Formula; Symmetry; Theory; Result; lab value
MnMgGe₂O₆; P2₁/c; HSE06; computed band gap 2.79 eV; -
scandium chromium oxide ScCrO₃; Pnma; GW (G0W0@r2SCAN); "computed least direct gap 3.64 eV; computed band gap with spin-orbit coupling 3.56 eV; quasiparticle weight at valence top 0.71; quasiparticle weight at conduction bottom 0.73"; -
Sc2HfZrP4; P2/m; r2SCAN; formation energy -1.60 eV per atom; -
C₂H₆BF₄N₅; P1̄; HSE06; "computed least direct gap 5.80 eV; computed band gap with spin-orbit coupling 5.70 eV"; -
barium magnesium iridium germanide Ba₂MgIr₄Ge₄; Cmcm; r2SCAN; "plasma frequency 2.21 eV; rms Fermi velocity 3.15 ×10⁵ m/s; resistivity times mean free path 34.3 ×10⁻¹⁶ Ω m²; lowest plasma frequency 0.86 eV; highest plasma frequency 2.73 eV; resistivity times mean free path along best axis 23.8 ×10⁻¹⁶ Ω m²"; -
cesium neodymium thulium selenide Cs₃NdTm₂Se₆; C2/m; r2SCAN+rVV10; "electrons per atom (filled shells, Cs 5p) 6.0; band centre from the valence band top (filled shells, Cs 5p) -8.32 eV; electrons per atom (filled shells, Nd 5d) 1.8; electrons per atom (filled shells, Tm 5d) 1.8; electrons per atom (filled shells, Se 4p) 4.9; band centre from the valence band top (filled shells, Se 4p) -1.49 eV"; -
neodymium uranium bromide NdUBr₆; Amm2; r2SCAN+rVV10; "nearest neighbours (Nd–Br) 2.92 Å; nearest neighbours (U–Br) 2.93 Å"; -
scandium rhodium germanide Sc₂RhGe₃; Cm; r2SCAN; volume 17.5 Å³ per atom; -
intermetallic CaMg₂Au₄In; R3̄m; r2SCAN; "wavelength (dip in reflectance) 620 nm; reflectance (dip in reflectance) 68 %"; -
silver manganese vanadium oxide Ag₂Mn₃V₃O₁₂; C2/c; r2SCAN+U; "elastic constant (C11) 162 GPa; elastic constant (C12) 66.1 GPa; elastic constant (C13) 96.2 GPa; elastic constant (C22) 118 GPa; elastic constant (C23) 97.2 GPa; elastic constant (C33) 186 GPa"; -
GaY₆P₂Se₃; C2/m; r2SCAN; "mean Bader basin volume (Y) 15.9 Å³; mean Bader basin volume (Ga) 33.5 Å³; mean Bader basin volume (P) 31.1 Å³; mean Bader basin volume (Se) 32.4 Å³"; -
CuBr₂·4H₂O; P2₁/c; r2SCAN+U+rVV10; formation energy -0.96 eV per atom; CuBr2(H2O)4 (phase not stated): formation enthalpy -1325 kJ/mol